Computed values

[PBEsol] IrNiGe2 in Pmn21, -1% biaxial strain in the (001) plane: volume = 14.3 A^3/atom
[r2SCAN] B2AsSb in No. 115, (001)-plane biaxial strain: +1%: volume = 16.1 A^3/atom